DFT results

At the RPBE on rescaled r2SCAN geometries level, interstitial O (O(i)) diffusion in tetragonal CuAl2 (space group I4/mcm) (remark: not checked against measurements) shows an E_m along [001] (no ZPE) of 1.05 eV and an energy barrier for [001] diffusion with zero-point vibrational energy from r2SCAN of 1.04 eV.